DFT results

[HSE06 hybrid DFT] Sr2GaN in Pnma: computed E_g = 0.00 eV